First-principles data

Formula	Symmetry	Case	Functional	Distance between Ti and its 4th closest O neighbour [Å]	k_stretch(Ti–O) for the 4th nearest O [eV/Å²]	Distance between Ti and its 5th closest O neighbour [Å]	k_stretch(Ti–O) for the 5th nearest O [eV/Å²]	Distance between Ti and its 6th closest O neighbour [Å]	k_stretch(Ti–O) for the 6th nearest O [eV/Å²]
monoclinic HfO2	P21/c	Ti on Hf's site, neutral	r²SCAN	2.10	0.2	2.12	0.4	2.27	-2.0